First-principles data

crystal, space group, theory, result
Na3MgRu2O6, P-1, r2SCAN, a-axis hole effective mass 15 mₑ; m_h* normal to the ac plane 36 mₑ
HoAlTeO6, P-31c, r2SCAN, in-plane (ab) hole effective mass 5.1 mₑ; m_h* along c 2.5 mₑ
CeZnPN, R-3m, r2SCAN, in-plane (ab) hole effective mass 0.63 mₑ; m_h* along c 5.9 mₑ
Ce2SiO4Te, Pbcm, r2SCAN+U, hole effective mass along the b axis 0.95 mₑ; m_h* along c 14 mₑ; a-axis hole effective mass 47 mₑ